Calculations on P on Si's site next to Sn on Si's site in alpha-quartz SiO2 in P3221 (charge +1, atom: Sn with 4 O at 1.90 to 1.98 Å, part of the defect) with HSE06 ΔSCF on r2SCAN geometries (remark: such values missed their lab check, which had only other elements) yield a Sn 3d binding energy minus that of tin substituting for silicon in charge state 0 of 1.26 eV.

Calculations on the Sn-O pair (Sn(Hf)–Oᵢ) in monoclinic hafnium dioxide in #14 (charge -2, atom: Sn with 7 O at 2.03 to 2.32 Å, part of the defect) with PBEsol ΔSCF on r2SCAN geometries (remark: such values missed their lab check, which had only other elements) yield a Sn 3d binding energy minus that of tin substituting for hafnium in charge state 0 of -0.33 eV.